DFT results

[r2SCAN] CaO₄Ru (I4₁/amd), Os incorporated on the Ru sublattice, site fraction 1/8 (remark: doubtful: two programs disagree under PBEsol): substitution energy = -0.30 eV
[MACE-MPA-0 (machine-learned potential)] L10 AuCu, Ge incorporated on the Au sublattice, site fraction 1/16: substitution energy = 0.32 eV
[r2SCAN] CdCl₃Fr (P6₃/mmc), Se incorporated on the Cl sublattice, site fraction 1/18: substitution energy = 2.74 eV
[HSE06] AgAlTe₂ (I-42d), Re incorporated on the Ag sublattice, site fraction 1/8: substitution energy = 4.64 eV
[r2SCAN] ordered In₀.₇₅Al₀.₂₅P (I-42m), Ga incorporated on the In sublattice (site 1 of 2), site fraction 1/12: substitution energy = -0.19 eV
[r2SCAN] orthorhombic Cu2GeSe3 (Imm2), As substituting for Se (next to 3 Cu and 1 Ge), 1 in 15: substitution energy = 0.86 eV
[r2SCAN] Ti2GeO6 (P42/mnm), Sb substituting for Ti, 1 in 8: substitution energy = 5.86 eV
[r2SCAN] Li8N2Te (I41md), P substituting for Te, 1 in 4: substitution energy = 2.18 eV